DFT results

We ran TM on the (11-20) face of rhombohedral CaRuGa<sub>2</sub> (#166) (10.5-Å-thick slab) and found that its density of states within about 0.2 eV of the Fermi level is 0.524 states/eV per atom.

We ran DFT (r2SCAN) on the (10-10) surface of WRh5 (P-62m) (8.1 Å film) and found that its density of states within about 0.2 eV of the Fermi level is 1.400 states/eV per atom.

When the (100) face of TiAl3-type VPt<sub>3</sub> (5.8-Å-thick slab) is calculated with vdW-DF-cx, the density of states within about 0.2 eV of the Fermi level is 1.111 states/eV per atom, the spin polarisation near the Fermi level is 40.39 % and the largest spin moment on one atom is 1.765 μB.

We ran TASK on the (11-20) face of hexagonal ZrNiGe (#186) (4.1-Å-thick slab) and found that its density of states within about 0.2 eV of the Fermi level is 0.348 states/eV per atom.

When the (100) surface of SrMgAu5 (I-4m2) (14.3 Å film) is calculated with mBEEF, the density of states within about 0.2 eV of the Fermi level is 0.277 states/eV per atom.

When the (100) face of tetragonal Ag<sub>3</sub>Cu (#129) (5.7-Å-thick slab) is calculated with r2SCAN+D3(BJ)-ATM, the density of states within about 0.2 eV of the Fermi level is 0.277 states/eV per atom.

When the (100) face of tetragonal TaRh<sub>2</sub>Zn (#139) (6.1-Å-thick slab) is calculated with WC, the density of states within about 0.2 eV of the Fermi level is 1.002 states/eV per atom.

We ran TM on trigonal La<sub>3</sub>P<sub>2</sub>S (#164) and found that its density of states within about 0.2 eV of the Fermi level is 0.304 states/eV per atom.

We ran vdW-DF-cx on the (110) surface of RuPt8 (I4/mmm) (11.7 Å film) and found that its density of states within about 0.2 eV of the Fermi level is 1.810 states/eV per atom.

When a (101) film of Sr6Sb3O2 (about 15 Å thick (on the ordered crystal's own axes)) is calculated with DFT (r2SCAN), the density of states within about 0.2 eV of the Fermi level is 0.613 states/eV per atom.

When tetragonal Fe<sub>2</sub>Co<sub>2</sub>Ni (#107) is calculated with DFT (PBEsol), the density of states within about 0.2 eV of the Fermi level is 1.083 states/eV per atom, the spin polarisation near the Fermi level is -37.51 %, the shear modulus (Hill average) is 86.46 GPa, the Young's modulus (Hill average) is 227.9 GPa, the elastic constant C11 is 371.2 GPa and the elastic constant C12 is 79.57 GPa.

When CoMnS3 (P21/m) is calculated with WC, the density of states within about 0.2 eV of the Fermi level is 0.449 states/eV per atom, the spin polarisation near the Fermi level is -21.64 % and the largest spin moment on one atom is 2.343 μB.

We ran DFT-LDA on a film, in (010) orientation, of PtAg<sub>3</sub> (approximately 8 Å thick, {110} in cubic notation, with gold replacing the outermost silver) and found that its density of states within about 0.2 eV of the Fermi level is 0.326 states/eV per atom.

When the (110) face of cubic Li<sub>2</sub>CdGe (#225) (9.0-Å-thick slab) is calculated with r2SCAN+rVV10, the density of states within about 0.2 eV of the Fermi level is 0.239 states/eV per atom.

When the (110) face of orthorhombic CaAuZn<sub>3</sub> (#63) (15.3-Å-thick slab) is calculated with DFT (PBEsol), the density of states within about 0.2 eV of the Fermi level is 0.473 states/eV per atom.

When the (010) face of monoclinic Pd<sub>6</sub>ZnIn<sub>5</sub> (#12) (13.7-Å-thick slab) is calculated with r2SCAN+SOC (remark: doubtful: the k-mesh, or the interpolation on it, may be too coarse), the density of states within about 0.2 eV of the Fermi level is 0.390 states/eV per atom.

We ran DFT (PBEsol) on the (100) surface of Ti2Ag3 (P4/nmm) (5.0 Å film) and found that its density of states within about 0.2 eV of the Fermi level is 1.065 states/eV per atom, its spin polarisation near the Fermi level is 0.85 % and its largest spin moment on one atom is 1.056 μB.

When the (100) surface of SrLa2Sn2 (P4/mbm) (9.0 Å film) is calculated with DFT (r2SCAN), the density of states within about 0.2 eV of the Fermi level is 0.905 states/eV per atom.

When tetragonal InAlSe<sub>2</sub> (#140) is calculated with DFT-LDA, the density of states within about 0.2 eV of the Fermi level is 0.109 states/eV per atom.

We ran DFT-LDA on the (100) face of tetragonal TaMnPt<sub>2</sub> (#139) (3.9-Å-thick slab) (remark: doubtful) and found that its density of states within about 0.2 eV of the Fermi level is 1.058 states/eV per atom.

When the (001) face of orthorhombic Ni<sub>8</sub>InSn<sub>2</sub> (#71) (10.9-Å-thick slab) is calculated with DFT-LDA, the density of states within about 0.2 eV of the Fermi level is 1.009 states/eV per atom.

When the (110) face of tetragonal TiNb<sub>2</sub>Mn<sub>3</sub> (#123) (4.2-Å-thick slab) is calculated with AM05, the density of states within about 0.2 eV of the Fermi level is 1.380 states/eV per atom and the largest spin moment on one atom is 1.599 μB.

When the (101) surface of La5In3 (I4/mcm) (5.5 Å film) is calculated with DFT (PBEsol), the density of states within about 0.2 eV of the Fermi level is 1.298 states/eV per atom.

When Ti4TaRu5 (P4/mmm) is calculated with vdW-DF3-opt2 (remark: doubtful), the density of states within about 0.2 eV of the Fermi level is 0.465 states/eV per atom.